| crystal | symmetry | theory | bulk modulus [GPa] |
|---|---|---|---|
| Ta2TiS4 | C2/m | r²SCAN | 110 |